First-principles data

ferrous aluminate spinel by B3LYP → cell length a 8.192 Å; vs observed: a = 8.152 Å (spinel)
α-tin(II) oxide [No. 129] by AM05 → cell length a 3.812 Å, unit-cell edge length c 4.850 Å; vs observed: a = 3.802, c = 4.836 Å (tetragonal)